Computed values

Compound, Space group, System, Functional, Result
Ba₂O, P4/nmm, "(100) face, 12.6 Å thick film", r2SCAN+SOC, surface energy γ 0.30 J/m2
Y₃AuZn₂, P3̄m1, "(112̄0) face, 5.0 Å thick film", DFT-PBEsol, E_vac − EF 3.43 eV